Calculated properties

zinc blende GaN with Zn on 4.17% of the cation sites and Sn on 4.17% of the cation sites, stress-free, one quasi-random Ga44Zn2Sn2N48 cell; r²SCAN (remark: not checked against measurements); a 4.522 Å